Calculated properties

InAuNi (Imma), +1% [010] uniaxial strain by MACE-MPA-0 (machine-learned potential) → atomic volume 19.0 Å3/atom
SrMgZn2 (R-3m) by PBEsol → atomic volume 24.6 Å3/atom
MgSiF6 (R-3) by AFQMC → cohesive energy 5.058 eV per atom
ZnMg3KPAs2 (Pmm2) by LAK (remark: doubtful: it includes the strain energy of another functional's geometry) → formation enthalpy -0.64 eV per atom
ordered In0.4Ga0.6N (I-4m2), at 2 GPa by r²SCAN50+SOC → atomic volume 12.4 Å3/atom
Cu2TiP2 (P-3m1), on the lattice of Cu2HfP2 by HSE06 → calculated electronic band gap 0.00 eV
Hf2CSe (P63/mmc) by SCAN+rVV10 → average DOS within approximately ±0.2 eV of the Fermi level 0.169 states/eV per atom
Al4PtLaGe2 (R-3m), lattice parameters set to LaNiAl4Ge2 values by LDA → average DOS within approximately ±0.2 eV of the Fermi level 0.243 states/eV per atom
SnBi2CaO6 (R3) by PBEsol → atomic volume 14.6 Å3/atom
Mo2WRu3Ni6 (C2/m), -3.6% biaxial strain in the (001) plane, other dimensions held by r2SCAN → softest optical mode frequency at q = 0 (negative if unstable) 97.35 cm-1
ordered Ba0.5Sr1.5MgP2 (Cm) by r2SCAN (remark: without LO-TO splitting) → top zone-centre optical mode 317 cm-1
BeCu2GeTeSe3 (P1) by PET-OMat-S (machine-learned potential) → transverse elastic wave velocity in the polycrystal 2.345 km/s, Debye temperature derived from elastic moduli 277.5 K
In6P3AsSb2 (P3m1), -1.5% [1-100] uniaxial strain by r2SCAN → mean ε_trans 0.436 %
rhombohedral NbKO3 by PET-OMat-S (machine-learned potential) → Tr(κ_L)/3 at room temperature 7.542 W/mK, κ_L perpendicular to c at room temperature 7.793 W/mK, κ_L,c(300 K) 7.038 W/mK, lattice thermal conductivity (κ_xx + κ_yy + κ_zz)/3 at room temperature with one isotope per element 7.575 W/mK; vs measured: NbKO3 (orthorhombic, Amm2): thermal conductivity 4 W/(m K)
CsKLi2Se2 (P4mm) by mBEEF → harmonic mean of the directional hole effective masses 1.063 mₑ
MgHg2Zn2Te5 (Imm2) by r2SCAN → effective mass of electrons 0.08 mₑ
TaTi2GeSi5 (C2) by PBEsol → average DOS within approximately ±0.2 eV of the Fermi level 0.299 states/eV per atom, Hill shear modulus 136.5 GPa, Young's modulus (Voigt–Reuss–Hill average) 320.7 GPa, Poisson's ratio from the Hill-averaged bulk and shear moduli 0.175, speed of sound (longitudinal, polycrystalline) 7.387 km/s, transverse elastic wave velocity in the polycrystal 4.638 km/s
In4NiIr (P4/mmm) by HSE06 → bulk modulus B 101 GPa
Zn3S2Te (I-4m2) by PET-OMat-S (machine-learned potential) → softest optical mode frequency at q = 0 (negative if unstable) 56.36 cm-1, Tr(κ_L)/3 at room temperature 8.832 W/mK, κ_L perpendicular to c at room temperature 10.04 W/mK, lattice thermal conductivity (κ_xx + κ_yy + κ_zz)/3 at room temperature with one isotope per element 9.166 W/mK
InSbS3 (Pmn21) by LDA (remark: doubtful: it includes the strain energy of another functional's geometry) → formation enthalpy -0.42 eV per atom
TaAgTlKSe4 (I222) by r²SCAN+D3(BJ)-ATM → formation enthalpy -0.83 eV per atom
AlAgTe2 (P3m1) by r²SCAN+D3(BJ) (remark: doubtful: the gap is so narrow that the bands may be inverted) → harmonic mean of the directional hole effective masses 0.357 mₑ
ordered In0.5Al0.5BP2 (Pm) by r2SCAN → formation enthalpy -0.11 eV per atom
In2AgNi2Pd (Cmmm) by HSE06 → calculated electronic band gap 0.00 eV